DFT results

formula & symmetry & system & theory & remark & defect formation energy [eV] \\
\hline
AlMoNb2C2 & P3m1, #156 & neutral molybdenum on the aluminum site (next to 6 Al, 3 Mo and 3 Nb), 48-atom cell, from the pure elements & r2SCAN meta-GGA & doubtful & 1.4 \\
GaTi3C & Pm-3m, #221 & neutral gallium vacancy defect, 40-atom cell, from the pure elements & DFT (PBEsol) & - & 4.1 \\